First-principles data

Sn$_5$Si$_7$ [Cm]; LDA; mean atomic volume 26.2 Å3/atom